Computed values

- film of fcc Au(111) on HfO<sub>2</sub>(011) (Pbca): r2SCAN+rVV10 with HSE06 band edges (remark: this method failed a lab check: a barrier's change between two metals on one substrate) Schottky barrier Φ<sub>n</sub> 3.20 eV, Schottky barrier Φ<sub>p</sub> 2.81 eV [experiment: Au on HfO2: Schottky barrier for electrons = 3.7 eV (ALD film on (100) Si, internal photoemission)]
- GaAs/Si<sub>0.0625</sub>Ge<sub>0.8125</sub>Sn<sub>0.125</sub> heterostructure, coherently strained to (110)-oriented Ge: HSE06 with spin–orbit coupling valence band lineup (GaAs measured from Si<sub>0.0625</sub>Ge<sub>0.8125</sub>Sn<sub>0.125</sub>) -0.781 eV, computed band gap of GaAs 1.306 eV, computed band gap of Si<sub>0.0625</sub>Ge<sub>0.8125</sub>Sn<sub>0.125</sub> 0.390 eV